Computed values

## Sc4Sb2PTe (P4/mmm)
DFT-r2SCAN results
density: 5.077 g/cm³
mean distance to the nearest neighbour: 2.875 Å
lattice constant a: 5.751 Å
lattice constant c: 5.755 Å
mean distance from the Te site to its 6 nearest neighbours: 2.876 Å

## Mg3MnO4 (Cmmm)
DFT-r2SCAN results
remark: not the ground state
density: 4.092 g/cm³
mean distance to the nearest neighbour: 2.114 Å
lattice constant a: 6.045 Å
lattice constant b: 8.535 Å
lattice constant c: 3.018 Å
mean distance from the Mn site to its 6 nearest neighbours: 2.178 Å

## Zn3SeTe2 (C222)
DFT-PBEsol results
density: 6.284 g/cm³
mean distance to the nearest neighbour: 2.574 Å
lattice constant a: 4.217 Å
lattice constant b: 7.114 Å
lattice constant c: 9.342 Å
mean distance from the Zn site to its first shell of neighbours: 2.574 Å

## MgHfNbAg (P4mm)
DFT-r2SCAN results
density: 8.785 g/cm³
mean distance to the nearest neighbour: 2.924 Å
lattice constant a: 2.981 Å
lattice constant c: 8.584 Å
mean distance from the Nb site to its 12 nearest neighbours: 3.040 Å

## SrCaSnP2 (Cmc21)
DFT-r2SCAN results
density: 3.792 g/cm³
mean distance to the nearest neighbour: 2.786 Å
lattice constant a: 3.948 Å
lattice constant b: 16.79 Å
lattice constant c: 8.145 Å
mean distance from the Sn site to its 4 nearest neighbours: 2.857 Å

## Tl2Ga2SeTe3 (Fmm2)
DFT-PBEsol results
density: 7.380 g/cm³
mean distance to the nearest neighbour: 2.749 Å
lattice constant a: 6.660 Å
lattice constant b: 11.61 Å
lattice constant c: 11.76 Å
mean distance from the Tl site to its 10 nearest neighbours: 3.455 Å

## Sn7SSe5Te (R3m)
DFT-r2SCAN results
density: 5.984 g/cm³
mean distance to the nearest neighbour: 2.995 Å
lattice constant a: 4.272 Å
lattice constant c: 72.97 Å
mean distance from the Sn site to its 6 nearest neighbours: 3.018 Å

## WRh2Al3 (P4/mmm)
DFT-r2SCAN results
density: 9.400 g/cm³
mean distance to the nearest neighbour: 2.590 Å
lattice constant a: 2.932 Å
lattice constant c: 9.671 Å
mean distance from the W site to its 8 nearest neighbours: 2.765 Å

## Zr2Co3NiSi4 (P-4m2)
DFT-PBEsol results
density: 6.657 g/cm³
mean distance to the nearest neighbour: 2.357 Å
lattice constant a: 3.708 Å
lattice constant c: 9.618 Å
mean distance from the Zr site to its 16 nearest neighbours: 2.953 Å

## In7N2P5 (I-4m2)
DFT-r2SCAN results
density: 5.220 g/cm³
mean distance to the nearest neighbour: 2.412 Å
lattice constant a: 4.012 Å
lattice constant c: 39.01 Å
mean distance from the In site to its 4 nearest neighbours: 2.449 Å

## Pd3Al5 (Pmmm)
DFT-r2SCAN results
density: 6.467 g/cm³
mean distance to the nearest neighbour: 2.649 Å
lattice constant a: 3.662 Å
lattice constant b: 3.967 Å
lattice constant c: 8.029 Å
mean distance from the Pd site to its 12 nearest neighbours: 2.756 Å

## S7O6F30 (R-3)
r²SCAN+rVV10 results
density: 3.114 g/cm³
mean distance to the nearest neighbour: 1.591 Å
lattice constant a: 8.158 Å
lattice constant c: 24.71 Å
mean distance from the S site to its 6 nearest neighbours: 1.606 Å

## calcium manganite (Cmcm)
DFT-PBEsol results
density: 2.961 g/cm³
mean distance to the nearest neighbour: 1.861 Å
lattice constant a: 5.508 Å
lattice constant b: 10.94 Å
lattice constant c: 5.324 Å
mean distance from the Ca site to its 5 nearest neighbours: 2.294 Å

## NbMnGaC (P-6m2)
DFT-PBEsol results
density: 7.650 g/cm³
mean distance to the nearest neighbour: 2.188 Å
lattice constant a: 3.026 Å
lattice constant c: 12.57 Å
mean distance from the Nb site to its 3 nearest neighbours: 2.189 Å

## Ti2SnPtTe8 (P2/m)
r²SCAN+D3(BJ) results
density: 6.883 g/cm³
mean distance to the nearest neighbour: 2.760 Å
lattice constant a: 7.019 Å
lattice constant b: 3.889 Å
lattice constant c: 12.64 Å
β of the conventional cell: 90.89 °

## V2MoSi5C8 (R3m)
DFT-r2SCAN results
density: 4.116 g/cm³
mean distance to the nearest neighbour: 1.904 Å
lattice constant a: 3.092 Å
lattice constant c: 63.47 Å
mean distance from the V site to its 4 nearest neighbours: 1.957 Å

## Pb3Cd2Se2Te3 (Immm)
DFT-r2SCAN results
density: 7.632 g/cm³
mean distance to the nearest neighbour: 2.977 Å
lattice constant a: 4.310 Å
lattice constant b: 6.396 Å
lattice constant c: 21.90 Å
mean distance from the Cd site to its 6 nearest neighbours: 3.007 Å

## Pt5RuZn4 (P4/mmm)
DFT-r2SCAN results
density: 15.35 g/cm³
mean distance to the nearest neighbour: 2.664 Å
lattice constant a: 3.202 Å
lattice constant c: 14.11 Å
mean distance from the Ru site to its 14 nearest neighbours: 2.829 Å

## ZnCuHf2O6 (R3)
DFT-r2SCAN results
density: 8.472 g/cm³
lattice constant a: 5.319 Å

## BaPbMnZn2As2O2 (I4mm)
DFT-r2SCAN results
density: 7.041 g/cm³
mean distance to the nearest neighbour: 2.441 Å
lattice constant a: 4.183 Å
lattice constant c: 19.20 Å
mean distance from the Pb site to its 4 nearest neighbours: 2.630 Å

## MgCrH6 (R-3)
DFT-PBEsol results
density: 2.797 g/cm³
mean distance to the nearest neighbour: 1.741 Å
lattice constant a: 4.866 Å
lattice constant c: 7.153 Å
mean distance from the H site to its 2 nearest neighbours: 1.704 Å

## Ti2Cu (Fd-3m)
DFT-PBEsol results
density: 5.885 g/cm³
mean distance to the nearest neighbour: 2.549 Å
lattice constant a: 11.29 Å
mean distance from the Cu site to its 6 nearest neighbours: 2.549 Å

## ScGeNO2 (I212121)
DFT-HSE06 results
density: 5.362 g/cm³
mean distance to the nearest neighbour: 1.953 Å
lattice constant a: 5.112 Å
lattice constant b: 5.232 Å
lattice constant c: 7.577 Å
mean distance from the Ge site to its 6 nearest neighbours: 1.943 Å

## Mo2RhNi (P4/mmm)
DFT-r2SCAN results
density: 10.68 g/cm³
mean distance to the nearest neighbour: 2.653 Å
lattice constant a: 2.685 Å
lattice constant c: 7.622 Å
mean distance from the Ni site to its 12 nearest neighbours: 2.657 Å